According to ωB97M-V//r2SCAN+rVV10 with a CCSD(T) cluster correction, the etch step (*O)2SiF2 + HCl(g) + H2O(g) → (*O)SiClF2 + *OH + H2O(g) (HCl breaking the Si-O back bond, with H2O as the proton's relay; once the site has reacted with 1 HF) on α-cristobalite SiO2(101) with 4.9 single Si-OH groups per nm² (1.63 nm² cell) (remark: not checked against measurements) has a reaction energy (from the separated reactants to the separated products) of 0.40 eV and a reaction energy (from the separated reactants to the adsorbed products, before desorption) of -0.17 eV.

According to GGA-PBEsol, P-doped m-Hf0.5Zr0.5O2 (space group P21/c), 12.5% P and 3.12% charge-compensating vacancies on the cation sites (stress-free, one quasi-random Zr14Hf13P4O64 cell) has a mean static permittivity (at fixed strain) of 20.2, a lowest principal static permittivity (at fixed strain) of 17.3, a middle principal static permittivity (at fixed strain) of 19.8 and a highest principal static permittivity (at fixed strain) of 23.6.

According to CCSD(T)//ωB97X-D3(BJ), the gas-phase dissociative ionization e⁻ + EtC≡CEt → CH3CH2CC + C2H5⁺ + 2 e⁻ (parent molecule: 3-hexyne) has a thermochemical threshold energy at 0 K of 13.38 eV.

At the ωB97M-V//PBE0-D3(BJ) level, gaseous GeF3 shows a ground-state spin multiplicity of 2.

According to r2SCAN+rVV10, one Ti atom on free-standing pristine graphene, at 2% biaxial tension (where it lands) has a Bader charge of Ti of 0.92 e and a shortest Ti-C distance of 2.34 Å.

At the HSE06 on r2SCAN geometries level, an O atom (bonded to 1 In, 2 Ga and 1 Zn; 3.54 Å from the defect) at an O vacancy (charge 0; the missing O was bonded to 2 In, 1 Ga and 1 Zn; nearest metals In at 1.8 Å, In at 1.9 Å, Ga at 2.2 Å, Zn at 2.5 Å and Ga at 3.6 Å) in amorphous mixed oxide of indium, gallium and zinc in the atomic proportions 1:3:2 (remark: such values missed their lab check; a learned potential made the glass) shows a quadrupole coupling C_Q of ¹⁷O of 2.34 MHz.

At the r2SCAN+rVV10//rev-vdW-DF2 level, RuO adsorbed on the Ru(0001) surface precovered with 15.7 × 10^14 Si atoms/cm² (1.02 nm² cell) (remark: the same calculation in rev-vdW-DF2 missed its lab check on clean surfaces; the layer is metastable) shows a formation energy (against Ru(s), H2O(g) and H2(g)) of -0.64 eV and a change in adsorption energy from the clean surface (positive if weaker) of -1.95 eV.

According to r²SCAN, a Zn atom (bonded to 3 O; to 4 O without the defect; 2.82 Å from the defect) at an O vacancy holding one H (charge -1; as H on metal; the missing O was bonded to 4 Zn; nearest metals Zn at 1.3 Å, Zn at 1.7 Å, Zn at 1.7 Å, Zn at 2.8 Å and In at 3.3 Å) in amorphous In-Zn mixed oxide with a molar In-to-Zn ratio of 1:3 (remark: not checked against measurements; a learned potential made the glass; it may ionize in a larger cell; metals trap two of the electrons, and in HSE06 such forms are almost never as stable as charge +1; includes a lasting rearrangement of the glass; without the cell's charged background, about 0.2 eV higher per unit of positive charge; with the core hole its sign may differ) has an initial-state Zn 1s binding-energy shift (relative to its element's mean in the defect-free film) of 0.20 eV and an initial-state Zn 1s binding-energy shift (relative to the same atom without the defect) of 0.50 eV.

At the PBE0-D3(BJ)/SMD//B3LYP-D4 level, the aqueous oxidation of the Si-H bond of Si(GeH3)(SiH3)2-H (a cluster model of SiGe) by H2O2 (3 further explicit waters, etchant at 1 mol/L, one-step oxidation) (remark: this method missed its lab check) shows a Gibbs energy of the reactant complex relative to the separated reactants (25 °C) of 30.3 kJ/mol, a Gibbs energy of the transition state relative to the separated reactants (Si-O forms, H-O forms, Si-H breaks, O-O breaks and 4 H transfers, 25 °C) of 141.1 kJ/mol and a Gibbs energy of the product complex relative to the separated reactants (25 °C) of -378.6 kJ/mol.

According to GGA-PBEsol, substitutional Mg (Al site) at the 1/2⟨110⟩ dislocation of 60° character in Al (Fm-3m, #225) (Burgers vector 1/2⟨110⟩, line along ⟨110⟩, glide plane (111), one defect per 8.5 Å of line) has a distance from Mg to its nearest atom (at the core) of 2.8 Å, a Löwdin charge of Mg (at the core) of 1.46 e, a distance of its best site from the core's centre of 2.8 Å and an excess Voronoi volume of its best site in the clean core of 8.2 %.

According to r2SCAN on r2SCAN+rVV10 geometries, one Cl2 molecule in organosilicate glass (SiCOH) with CH3/Si = 2/3 (Si27C18O45H54 model) (remark: not checked against measurements; the glass is a bond-switching model; for the intact gas, which may also react with the glass) has a solution energy at the lowest site (from the free gas, negative if bound, median over 5 cells) of -0.14 eV.

According to optB88-vdW//rev-vdW-DF2, adsorbed SiI3N(C(CH3)(NCH3))(CH3) on the Ni/Si-terminated (111) surface of NiSi (remark: the same calculation in rev-vdW-DF2 missed its lab check; a lower, chelated state may have been missed; some starts fell apart, so it may be short-lived) has an adsorption energy (negative if bound) of -1.34 eV and a formation energy (against CH4(g), NH3(g), SiH4(g), HI(g) and H2(g)) of 0.35 eV.

At the r2SCAN-D4//ωB97X-D3(BJ) level, the dissociation of gaseous Co(CO)(NO)(PH3) into Co(CO)(NO) and PH3 (remark: not checked against measurements) shows a bond dissociation energy at 0 K of 1.44 eV.

At the ωB97M-V//r2SCAN+rVV10 level, the ligand transfer F* + Si(CH3)4 → CH3* + SiF(CH3)3, which hands CH3 to the added Al atom (originally bonded to 5 F) on α-AlF3(01-12) carrying one AlF3 adspecies (1.92 nm² cell) (remark: r2SCAN+rVV10 missed its lab check on barriers; a higher saddle may lie on the way; the barrier may be largely the molecule's release from another site) shows an activation barrier (from the adsorbed state) of 1.47 eV, a transition-state energy (relative to the separated reactants) of 0.59 eV and a reverse barrier (from the adsorbed products) of 1.66 eV.

At the scalar-relativistic PBE0 level, the isolated neutral S–Ge diatomic system (lowest electronic state found, classical scattering by the repulsive part of the potential, by centre-of-mass energy) (remark: not checked against measurements) shows a momentum-transfer cross section (at 100 eV) of 3.36 Å², a momentum-transfer cross section (at 300 eV) of 1.95 Å², a momentum-transfer cross section (at 1000 eV) of 1.00 Å² and a momentum-transfer cross section (at 3000 eV) of 0.475 Å².

According to r2SCAN+rVV10, (Sr, Sn) co-doped layered hexagonal AlN with 4.17% Sr and 4.17% Sn on the cation sites, layers held flat (stress-free, one quasi-random Al44Sr2Sn2N48 cell) has an effective coordination number of Al of 4.5, a mean bond length of Al of 1.951 Å, an effective coordination number of Sr of 5.0, a mean bond length of Sr of 2.305 Å, an effective coordination number of Sn of 4.8 and a mean bond length of Sn of 2.091 Å.